Formula	Case	Theory	Remark	Result
amorphous SiO2 with 4.1 OH per nm²	MoCl5 adsorbed on a full inhibitor layer of butyltrihydroxysilane (bound by Si(nBu)(OH)3 + H* → SiC4H11O2* + H2O; 2.8 per nm²), less one molecule per cell,, 1.45 nm² cell	transition-state theory on rev-vdW-DF2//r²SCAN+rVV10	not checked against measurements; one patch of a glass that a learned potential made; the slab has a lower form; with estimated vibrations	Arrhenius activation energy of molecular desorption (400 °C) 1.18 eV; log10 of the rate constant of molecular desorption in s⁻¹ (250 °C) 7.3; log10 of the rate constant of molecular desorption in s⁻¹ (400 °C) 9.8; log10 of the rate constant of molecular desorption in s⁻¹ (550 °C) 11.4
a-Si3N4 with 4.3 NH2/nm² and 4.3 NH/nm²	CF3COOH adsorbed, lateral cell area: 1.16 nm²	transition-state theory on r²SCAN+rVV10	not checked against measurements; one patch of a glass that a learned potential made; the slab has a lower form	Arrhenius activation energy of molecular desorption (250 °C) 0.89 eV; log10 of the prefactor of molecular desorption in s⁻¹ (250 °C) 17.4; log10 of the rate constant of molecular desorption in s⁻¹ (150 °C) 6.8; log10 of the rate constant of molecular desorption in s⁻¹ (250 °C) 8.8; log10 of the rate constant of molecular desorption in s⁻¹ (350 °C) 10.2; log10 of the rate constant of molecular desorption in s⁻¹ (450 °C) 11.1
bare W(110)	bis(cyclopentadienyl)dimethylhafnium adsorbed on a full inhibitor layer of butanethiol (bound by BuSH → C4H9* + S* + ½ H2; 2.7 per nm²), less one molecule per cell,, 1.48 nm² cell	transition-state theory on r²SCAN+rVV10	not checked against measurements; with estimated vibrations	Arrhenius activation energy of molecular desorption (250 °C) 1.40 eV; log10 of the prefactor of molecular desorption in s⁻¹ (250 °C) 20.9; log10 of the rate constant of molecular desorption in s⁻¹ (150 °C) 4.2; log10 of the rate constant of molecular desorption in s⁻¹ (250 °C) 7.4; log10 of the rate constant of molecular desorption in s⁻¹ (350 °C) 9.5
amorphous Al2O3 with 7.2 OH per 100 Å² of surface	1-hexene adsorbed, lateral cell area: 1.11 nm²	transition-state theory on HSE06-D3(BJ)//r²SCAN+rVV10	not checked against measurements; one patch of a glass that a learned potential made; the slab has a lower form	Arrhenius activation energy of molecular desorption (250 °C) 0.74 eV; log10 of the rate constant of molecular desorption in s⁻¹ (150 °C) 8.0; log10 of the rate constant of molecular desorption in s⁻¹ (250 °C) 9.7; log10 of the rate constant of molecular desorption in s⁻¹ (350 °C) 10.8; log10 of the rate constant of molecular desorption in s⁻¹ (450 °C) 11.6